A nitrogen monovacancy next to a germanium-for-silicon substitution in β-Si<sub>3</sub>N<sub>4</sub> (charge 0, spin 1/2, on the N site with 3 Si at a mean 1.73 Å, about Cs symmetry, nucleus: N with 2 Si at 1.72 Å and 1 Ge at 1.95 Å, 3.02 Å from the atom with the most spin) was studied in HSE06 hybrid DFT, where its isotropic hyperfine parameter A<sub>iso</sub> of ¹⁴N equals 18.3 MHz, its nitrogen-14 anisotropic hyperfine parameter (A∥ − a)/2 equals 1.94 MHz, its ¹⁴N quadrupole coupling constant e²qQ/h equals -2.84 MHz, its η<sub>Q</sub> equals 0.38, its Voronoi spin population of the atom equals 0.041 electrons and its l = 0 projected spin population in the atom's PAW sphere equals 0.006 electrons.